1. gas-phase ligand-exchange reaction Ga(C2H5)3 + Si2H6 → GaH(C2H5)2 + CH3CH2SiH2SiH3: CCSD(T)//ωB97X-D3(BJ) (remark: not checked against measurements) reaction enthalpy at 298 K -4.8 kJ/mol
2. gaseous HfH3, name: hafnium trihydride: PBE0-D3(BJ)//ωB97X-D3(BJ) (remark: not checked against measurements; a ground state's spin is unsure) adiabatic electron affinity 0.51 eV, anion vertical detachment energy 0.49 eV